Computed values

DFT (r2SCAN) predicts that InGa₂N₂As(11-20) (P3m1) (5.3 Å thick film) has a calculated minimum direct band gap of 1.043 eV.
hybrid DFT (HSE06) predicts that ScIn₂N₃(010) (Immm) (7.0 Å thick film) has a calculated minimum direct band gap of 1.476 eV.
hybrid DFT (HSE06) gives Fr₅AuBr₄(100) (I4/mmm) (10.3 Å thick film) a calculated minimum direct band gap of 3.178 eV.
vdW-DF3-opt1 gives La₂STe₂(110) (Cmc2₁) (8.7 Å thick film) a calculated minimum direct band gap of 1.265 eV.
rVV10 gives a 2D sheet of germanium monotelluride (R-3m) (1-layer-thick film) a calculated minimum direct band gap of 0.983 eV.
hybrid DFT (HSE06) predicts that NaCNS(010) (Pnma) (10.0 Å thick film) has a calculated minimum direct band gap of 5.151 eV.
optB88-vdW predicts that HfPt₄S₄Se₆ (C2/m) has a calculated minimum direct band gap of 0.604 eV.
HISS predicts that Sn2Te5 (C2/m) has a calculated minimum direct band gap of 1.308 eV and an orientationally averaged effective hole mass (harmonic average) of 0.182 mₑ.
HISS predicts that B₄PAsSb₂(11-20) (R3m) (3.5 Å thick film) has a calculated minimum direct band gap of 2.403 eV.
DFT (r2SCAN) predicts that KNaCu₂Te₂(11-20) (P-3m1) (6.6 Å thick film) has a calculated minimum direct band gap of 1.953 eV.
HISS gives Ca₆Sn₂O (P-3m1) a calculated minimum direct band gap of 0.531 eV and an orientationally averaged effective hole mass (harmonic average) of 0.207 mₑ.
DFT (r2SCAN) gives the (11-20) surface of CdZn2Se3 (P3m1) (8.2 Å film) a calculated minimum direct band gap of 2.122 eV.